First-principles data

With r²SCAN's harmonic phonons, and in part a learned potential's expansion of a structure that it relaxed and DFT didn't, we obtain for SrAu2O4 (I41/a) a ΔE_g(ZPR) with r²SCAN phonons of -290 meV, a vibrational correction to the static bandgap at 300 K from r2SCAN lattice dynamics of -412 meV and a rate of change of the gap with temperature near 300 K, signed of -0.656 meV/K.